With rev-vdW-DF2, we obtain for the elementary step *EtCp → *cyclo[C(CH2CH2)CHCHCHCH] + *H over Ru(10-11) a length of the breaking C-H bond in the transition state of 1.56 Å, a magnitude of the imaginary frequency at the transition state in the rigid-slab approximation of 795 cm⁻¹, a net Bader charge on the adsorbate in the activated complex of -0.71 e and a ZPE correction to Ea,fwd of -0.15 eV. Calculations on the step from cyclo[CCHCHCH(O)CHCH]* and O* (initial state) to cyclo[CCCHCH(O)CHCH]* and OH* (final state) on the Mo(110) facet with rev-vdW-DF2 yield a length of the breaking C-H bond in the transition state of 1.58 Å, a H-O separation at the saddle point for the nascent bond of 1.21 Å, a magnitude of the imaginary frequency at the transition state in the rigid-slab approximation of 1474 cm⁻¹, a net Bader charge on the adsorbate in the activated complex of -2.80 e and a ZPE correction to Ea,fwd of -0.12 eV.